Calculated properties

Task: estimate the DFT (r2SCAN) result for Y3CoC4 (C2/m, No. 12).
Answer: avg. 1NN shell distance (Y site) 2.799 Å